First-principles data

Crystal  Case  Functional  Remark  Result
MoOBr₃(ads) → MoOBr₂(ads) + Br(ads) on the Mo(111) surface  -  r²SCAN+rVV10//rev-vdW-DF2  the same calculation in rev-vdW-DF2 missed its lab check  barrier height from the adsorbed reactant to the transition state 0.02 eV
O₂(ads) → 2 O(ads) on Cp-covered Rh(111) (1.3 Cp nm⁻²)  1.57 nm² of surface per periodic cell  rev-vdW-DF2  this method missed its lab check on clean surfaces' barriers  barrier height from the adsorbed reactant to the transition state 0.06 eV; reverse activation energy relative to the separately adsorbed products 2.66 eV
elementary step hfac* → CF₂C(O)CHC(CF₃)O* + F* over Ru(0001)  hfac: hexafluoroacetylacetonate  rev-vdW-DF2  this method missed its lab check  barrier height from the adsorbed reactant to the transition state 0.68 eV
the reaction CHNH* → HCN* + H* on Si-terminated Mo3Si(110)  -  RPBE//rev-vdW-DF2  -  barrier height from the adsorbed reactant to the transition state 1.39 eV